formula	symmetry	case	theory	remark	highest-frequency Γ mode without LO–TO splitting [cm⁻¹]	lab value
Au4NBr	P-43m, no. 215	-	revPBE	without LO-TO splitting	607	-
AlNbC2	P63mc	on the lattice of GaNbC2	DFT-PBEsol	doubtful; without LO-TO splitting	776	-
Hf2IrNi	P4/mmm, no. 123	-	MACE-MPA-0 (machine-learned potential)	without LO-TO splitting	151	-
Sr2MnS4	I4/mmm, no. 139	-	PET-OMat-S (machine-learned potential)	without LO-TO splitting	291	-
NaBiS2	R-3m	-	DFT-PBEsol	without LO-TO splitting	253	-
NbTiGe2Si2	F222, no. 22	-	MACE-MPA-0 (machine-learned potential)	without LO-TO splitting	347	-
B2 CoAl	-	-	DFT (LDA)	without LO-TO splitting	351	-
Nb2CN	P-3m1, no. 164	+1% biaxial strain parallel to (0001)	PET-OMat-S (machine-learned potential)	without LO-TO splitting	681	-
Al2AsP	R3m	-	MACE-MPA-0+D3(BJ) (machine-learned potential)	without LO-TO splitting	412	-
Si-XII	-	ε_biax = +2% in the (0001) plane, all other strains zero	DFT-PBE	without LO-TO splitting	440	unstrained Si (diamond, Fd-3m): highest zone-centre phonon 520.2 cm⁻¹ (single crystal, 298 K, Raman scattering)
SiTi	Fm-3m	-1% biaxial strain in the (001) plane	DFT-PBE	without LO-TO splitting	412	-
Ti2Co2GeSi	Pmn2_1, no. 31	-	SevenNet-0 (machine-learned potential)	without LO-TO splitting	379	-